Calculated properties

Formula & Symmetry & Method & Volume [Å^3/atom] \\
\hline
Bi2ZnTiO6 & Amm2 & HSE06+D3 & 15 \\